First-principles data

Calculations on boron in an interstitial position in alpha-Al2O3 with r²SCAN (remark: the spin is unsure; a lower state may be missing; this charge state isn't settled) yield a local moment on the B atom (charge -2, in its PAW sphere) of 0.27 μB.

Calculations on bis(ethylcyclopentadienyl)ruthenium adsorbed on a full inhibitor layer of (dimethylamino)trimethylsilane (bound by SiMe3(NMe2) + H* → SiC3H9* + C2H7N; 3.4 per nm²), less one molecule per cell, on amorphous TiO2 surface with an OH density of 4.1 nm⁻² (A = 1.46 nm² per cell) with optB88-vdW//r2SCAN+rVV10 (remark: not checked against measurements; one patch of a glass that a learned potential made) yield a molecular adsorption energy (negative if bound) of -1.21 eV.

With HSE06 (partly with r2SCAN force constants) + T-matrix and Boltzmann transport, we obtain for a germanium-for-indium substitution in bixbyite In2O3 (indium site of S6 point symmetry, charge q = +1, scattering from mobile carriers omitted, [defect] = 1 × 10²⁶ m⁻³) (remark: the same calculation in r2SCAN missed its lab check on dopants that give free carriers) a mean phonon-defect scattering rate from the mass change alone (0.5 THz) of 0.0020 ns⁻¹, a mean phonon-defect scattering rate from the mass change alone (1 THz) of 0.031 ns⁻¹, a mean phonon-defect scattering rate from the mass change alone (1.5 THz) of 0.16 ns⁻¹, a mean phonon-defect scattering rate from the mass change alone (2 THz) of 0.55 ns⁻¹, a mean phonon-defect scattering rate from the mass change alone (3 THz) of 6.2 ns⁻¹ and a mean phonon-defect scattering rate from the mass change alone (4 THz) of 15 ns⁻¹.

With ωB97M-V//ωB97X-D3(BJ), we obtain for the gas-phase dissociation Cu(allyl)2 → Cu(allyl) + allyl (remark: not checked against measurements) a bond dissociation energy at 0 K of 1.39 eV.

Calculations on wz-AlN:Be,Hf with 16.7% Be and 16.7% Hf as percentages of all cation sites (cell relaxed to zero stress, single Al32Be8Hf8N48 SQS, all units switched together via the layered hexagonal phase) with r2SCAN+rVV10 (remark: not checked against measurements) yield a switching barrier of 163.1 meV per formula unit, an energy of the reversed state relative to the start, with the dopants left in place of -3.9 meV per formula unit and a spontaneous polarization (half the charge switched along c) of 119.5 μC/cm².

With ωB97X-D3(BJ), we obtain for gaseous SnCl2(AsH3) (name: (arsine)dichlorotin) a zero-point energy of 0.729 eV, a lowest harmonic wavenumber of 34 cm-1 and a highest harmonic wavenumber of 2370 cm-1.

Calculations on a molybdenum-for-germanium substitution in tetragonal GeO2 with DD-RSH-CAM yield a distance from the Mo atom to its nearest neighbour, O (charge -1) of 2.04 Å and a displacement of the Mo atom from the lattice site (charge -1) of 0.00 Å.

With r2SCAN+rVV10//rev-vdW-DF2, we obtain for the elementary step (CH3)3CN* → CH3C(CH2)(CH3)N* + H* on Cl-covered Mo(110) with 7.1 preadsorbed Cl atoms per nm² (in-plane cell area 1.12 nm²) (remark: the same calculation in rev-vdW-DF2 missed its lab check on clean surfaces' barriers; the layer rearranges into a higher form than its reference, and a lower one may exist) an activation barrier from the adsorbed reactant of 1.04 eV, a reverse activation barrier from the separately adsorbed products of 0.51 eV and an energy of the transition state less that on the clean surface, both relative to the gas of 1.34 eV.

With r²SCAN, we obtain for La6Pd13Zn4 (space group Im-3m) (r²SCAN geometry) a mean Fermi velocity of 3.88 ×10⁵ m/s.

Calculations on the reaction Si(CH3)(N(C(CH3)(NCH(CH3)2))(CH(CH3)2))* → SiN(C(CH3)(NCH(CH3)2))(CH(CH3)2)* + CH3* on Cu(111) with harmonic transition-state theory on rev-vdW-DF2 (remark: this method missed its lab check on barriers) yield a log10 of the forward rate constant in s⁻¹ (200 °C) of -0.5, a log10 of the forward rate constant in s⁻¹ (300 °C) of 1.8, a log10 of the forward rate constant in s⁻¹ (400 °C) of 3.4 and a log10 of the backward rate constant in s⁻¹ (300 °C, per site at unit coverages) of 7.7.

Calculations on the band of the wag of OH2 bonded to Ga (mixed with the bend of OH bonded to Ga; the lower in wavenumber of 2 such; one mode per cell) on GaN(0001) with 0.75 ML OH and 0.25 ML H2O on the top-layer Ga atoms (in-plane cell area of 1.0 nm²) with r2SCAN+rVV10 (remark: the slab has an unscreened polarization field) yield a harmonic wavenumber of 1008 cm-1 and a harmonic wavenumber with D in place of H of 744 cm-1.

Calculations on the aqueous cleavage of the Si-O bond of SiF2-O in the ring SiF2O(SiH2O) (a cluster model of strained SiO2) by acid hydrolysis with H3O⁺ (plus 3 explicit H2O, etchant conc. 1 M, proceeding associatively) with ωB97M-V/SMD//B3LYP-D4 (remark: this method missed its lab check; probably too high, as the hydronium must stay beside the bond) yield a Gibbs energy of the reactant complex relative to the separated reactants (25 °C) of 33.6 kJ/mol, a Gibbs energy of the intermediate relative to the separated reactants (adduct, 25 °C) of 0.7 kJ/mol and a Gibbs energy of the product complex relative to the separated reactants (25 °C) of -75.8 kJ/mol.

With r2SCAN+rVV10, we obtain for the reaction Si-O + NH3 → Si-NH2 + H-O of one molecule with one Si-O bond in phosphorus-doped oxide (PSG) with 1 P per 8 Si (Si32P4O74 cell) (r(Si–O) = 1.65 Å, θ(Si–O–P) = 153°, one bond selected for low E_TS, attacked Si CN = 4 (O), leaving O CN = 1 (P) + 1 (Si)) (remark: the glass is a bond-switching model; the highest of 2 saddles; rough, as the saddle's unstable mode wasn't resolved) a zero-point correction to the transition-state energy (relative to the free gas and the empty glass) of 0.07 eV.

With RPBE, we obtain for a Si monomer on Co(0001) a distance to the nearest Co atom (at its lowest site) of 2.27 Å, a height above the clean surface's outermost atom (at its lowest site) of 1.71 Å, a Bader charge (at its lowest site) of 0.26 e, a magnitude of its Hirshfeld spin moment (at its lowest site) of 0.16 μB and an energy in the hcp hollow less that in the fcc hollow of -0.043 eV.

Calculations on (111) cleavage with P replacing Si atoms at the fracture plane in Si (space group Fd-3m) (1 P per 4 primitive in-plane unit cells (planar density 1.95 × 10¹⁴ cm⁻²), electrically neutral cell, fracture plane between layers initially 2.36 Å apart) with r²SCAN yield a rigid separation energy (at a rigid opening of 0.25 Å) of 0.245 J/m², a rigid separation energy (at a rigid opening of 0.45 Å) of 0.611 J/m², a rigid separation energy (at a rigid opening of 0.65 Å) of 0.993 J/m², a rigid separation energy (at a rigid opening of 0.9 Å) of 1.422 J/m², a rigid separation energy (at a rigid opening of 1.4 Å) of 2.123 J/m² and a rigid separation energy (at a rigid opening of 2.2 Å) of 2.583 J/m².

With HSE06 on r2SCAN geometries, we obtain for a 3C-SiC crystal (F-43m) with 3.0×10²¹ bismuth atoms per cubic centimeter incorporated on 6.25% of its carbon sites (periodically repeated neutral dopants, lattice constants fixed at the undoped r2SCAN values, no SOC) (remark: not checked against measurements; its carriers are neither clearly free nor bound; the valence band edge is ill-defined) a calculated mean energy of the Bi p level in the gap (above the valence band edge) of 0.31 eV, a calculated bottom of the Bi p level in the gap (above the valence band edge) of 0.25 eV, a calculated top of the Bi p level in the gap (above the valence band edge) of 0.39 eV, a filling of the Bi p level in the gap of 100 % and a share on Bi of the Bi p level in the gap of 33 %.

With HSE06, we obtain for a calcium-for-silicon substitution in 4H-SiC (minimum-energy configuration at every charge state) (remark: the spin is unsure; not checked against measurements) a transition level above the valence band top at a hydrostatic volume change of -1.5% (0/-1) of 1.122 eV, a transition level above the valence band top at a hydrostatic volume change of +1.5% (0/-1) of 1.095 eV, a transition level above the valence band top at -2% biaxial strain in the (001) plane (0/-1) of 1.074 eV, a transition level above the valence band top at +2% biaxial strain in the (001) plane (0/-1) of 0.965 eV, a transition level above the valence band top at -1% strain under uniaxial stress along [100] in the most favourable orientation (0/-1) of 1.049 eV and a transition level above the valence band top at +1% strain under uniaxial stress along [100] in the most favourable orientation (0/-1) of 1.061 eV.

With rev-vdW-DF2, we obtain for the elementary step CH3C(CH2)CH3* → CH3C(CH2)CH2* + H* on the Ru/Si-terminated (110) surface of RuSi in the CsCl structure type a C-H distance in the transition state (breaking bond) of 1.66 Å, a magnitude of the transition state's imaginary frequency (rigid slab) of 794 cm-1, a net Bader charge on the adsorbate in the transition state of -0.21 e and a zero-point correction to the forward barrier of -0.13 eV.

Calculations on wurtzite ZnO with 50% Mg on the cation sublattice ((0001) film, +3% epitaxial strain, one Zn24Mg24O48 SQS supercell) with LDA (remark: not checked against measurements) yield a lattice constant a of 3.312 Å and a lattice constant c of 4.854 Å.

With HSE06 on r2SCAN geometries, we obtain for a Ga atom (bonded to 4 O; to 5 O without the defect; 2.36 Å from the defect) at an O vacancy (charge +2; the missing O was bonded to 1 In, 2 Ga and 1 Zn; nearest metals Ga at 2.4 Å, Zn at 2.5 Å, In at 2.5 Å, Ga at 2.8 Å and Ga at 3.6 Å) in amorphous In-Ga-Zn oxide (In:Ga:Zn = 1:2:1) (remark: such values missed their lab check; a learned potential made the glass) a quadrupole coupling C_Q of ⁷¹Ga of 15.2 MHz.

With r2SCAN+rVV10, we obtain for one CO molecule in low-density amorphous SiO2 network (at rest in the lowest-energy site of one cell, centered 3.31 Å from the nearest atom of the pristine glass, shortest contact C–O 3.21 Å) (remark: the glass is a bond-switching model) a harmonic wavenumber of the guest with the glass held still (highest mode) of 2180 cm-1, a harmonic wavenumber of the guest with the glass held still (2nd highest mode) of 140 cm-1, a harmonic wavenumber of the guest with the glass held still (3rd highest mode) of 80 cm-1, a harmonic wavenumber of the guest with the glass held still (4th highest mode) of 60 cm-1, a harmonic wavenumber of the guest with the glass held still (5th highest mode) of 50 cm-1 and a harmonic wavenumber of the guest with the glass held still (6th highest mode) of 40 cm-1.

Calculations on interstitial B in YAl3N4 (space group Cm) (an ordered alloy) with HSE06 (remark: a lower state may be missing; a charge may not be stable; this method missed its lab check on levels) yield a zero phonon line (hole capture at charge 0) of 3.13 eV, a relaxation energy (hole capture at charge 0) of 1.20 eV, a mean phonon energy (hole capture at charge 0) of 84 meV, a lower bound on the Huang Rhys factor (hole capture at charge 0) of 14.2, a classical barrier to nonradiative capture (hole capture at charge 0) of 0.78 eV and an emission peak if radiative (hole capture at charge 0) of 1.94 eV.

Calculations on the gas-phase dissociation MoCpCl(CO)⁺ → MoCl(CO)⁺ + Cp with ωB97M-V//ωB97X-D3(BJ) (remark: not checked against measurements; a ground state's spin is unsure) yield a dissociation energy at 0 K of 4.80 eV.

Calculations on a chromium-for-hafnium substitution in monoclinic HfO2 (total magnetic moment 3 μB for q = -1 and 4 μB for q = -2) with r2SCAN + one-dimensional multiphonon theory with HSE06 coupling (remark: one vibration describes it poorly; from an extrapolated curve; other routes probably dominate; such values missed their lab check badly, and real capture can be far faster) yield a direct multiphonon capture cross-section at 300 K (electron capture at charge -1) of 5.9e-20 cm².

Calculations on interstitial Co in monoclinic ZrO2 (space group P21/c) with DD-RSH-CAM (remark: a lower state may be missing; this method missed its lab check on levels) yield an emission width at 300 K (hole capture at charge +1) of 0.67 eV.

With ωB97M-V//ωB97X-D3(BJ), we obtain for the gas-phase dissociation AlMe(SMe) → AlMe + SMe (remark: not checked against measurements) a bond dissociation energy at 0 K of 2.17 eV.

Calculations on the reaction SiH3CH3(g) → SiH2CH3* + H* (dissociative adsorption) at the two atoms of one dimer (bare Si and bare Si) on clean Si0.75Ge0.25(001)-(2×1) surface of a layer commensurate with the silicon lattice (−1.0% in-plane strain) (A = 2.36 nm² per surface cell) with RPBE//r2SCAN+rVV10 (remark: r2SCAN+rVV10 missed its lab check on barriers; one random arrangement of the alloy) yield an activation barrier (from the adsorbed state) of 0.28 eV, a transition-state energy (relative to the separated reactants) of 0.35 eV, a reverse barrier of 1.92 eV and an overall barrier (largest rise from any state to a later one) of 0.35 eV.

Calculations on the reaction Ru(dmbd)(CO)3 → Ru(dmbd)(CO)2* + CO* (Ru(dmbd)(CO)3 = tricarbonyl(2,3-dimethylbutadiene)ruthenium) at a full inhibitor layer of trimethoxy(propyl)silane (bound by Si(nPr)(OMe)3 → SiC6H15O3* + ½ H2; 1.9 per nm²) on bare (0001) face of ruthenium (supercell area 1.57 nm², p_gas = 10 Pa) with transition-state theory on r2SCAN+rVV10 (remark: not checked against measurements; from a constrained structure, not a true saddle; the inhibitors move aside, over an unknown barrier; the top may be a constrained point on the way into the layer; with estimated vibrations) yield a log10 of the prefactor of the reaction from the adsorbed state in s⁻¹ (250 °C) of 12.1 and a log10 of the rate constant of the reaction from the adsorbed state in s⁻¹ (250 °C) of -13.4.

Calculations on an In atom (bonded to 6 O at 2.13 to 2.39 Å) in amorphous In-Ga-Zn oxide (In:Ga:Zn = 3:1:1) (defect-free, quenched sample 1) with HSE06 on r2SCAN geometries (remark: such values missed their lab check, which had only other elements; a learned potential made the glass) yield a quadrupole coupling C_Q of ¹¹⁵In of 167 MHz.

With PBEsol + Boltzmann transport, we obtain for bcc W(110) under a thin melt-quenched TiN layer (layer of 44 atoms per nm², mean of 2 samples, 114 Å² surface cell) (remark: the same calculation in r2SCAN missed its lab check; a learned potential made the layer; so thin a layer can crystallize, which makes the result depend on the cell) a diffuseness 1 - p of electron scattering (share of drift momentum lost, 0 if specular) of 0.672, an added resistivity times thickness per surface of a thick film (averaged over current directions) of 9.02 μΩ cm nm, an added resistivity times thickness per surface of a thick film (current along [001]) of 11.08 μΩ cm nm and an added resistivity times thickness per surface of a thick film (current along [1-10]) of 6.95 μΩ cm nm.

Calculations on a neutral I atom interacting with a neutral Os atom in vacuum (state: lowest found, energy reference: free atoms) with scalar-relativistic ωB97M-V (remark: not checked against measurements) yield an interaction energy (0.9 Å apart) of 505.7 eV, an interaction energy (1 Å apart) of 321.9 eV and an interaction energy (1.1 Å apart) of 207.7 eV.

Calculations on cerium substituted on the hafnium site at the 180° domain wall on (100) in ferroelectric Pca2_1 Hf0.5Zr0.5O2 (with the tetragonal pattern reversed and the polar layers in register, cations ordered in planes that alternate along c, charge 0, defect at (0, 0, 0) of the non-polar parent's cell, one defect per 51 Å² of wall, wall moving with oxygen crossing the cation plane) with HSE06 on r2SCAN+rVV10 geometries (remark: not checked against measurements) yield a barrier for the same area of wall without the defect of 0.106 eV.